Simulation summary

La2ScGaO6 (P4/mmm, no. 123) by MACE-MPA-0 (machine-learned potential) (remark: without LO-TO splitting) → ω_max(Γ) 736 1/cm
Mo4IrPt2Ag (Pmm2, no. 25), +0.75% biaxial strain parallel to (001) by DFT (PBE) → electronic density of states near the Fermi level (within about 0.2 eV) 0.748 states/eV per atom, strain energy per atom 2.713 meV per atom, direction-averaged in-plane stress σip (positive for tension) 3.725 GPa
FeCu3Co4Mn4Ni4 (I4mm, no. 107), at 10 gigapascals by DFT (r2SCAN) → net spin moment 1.56 μB/atom
gallium phosphide by DFT (PBEsol) → computed band-gap energy 1.50 eV; vs expt.: band gap = 2.2 eV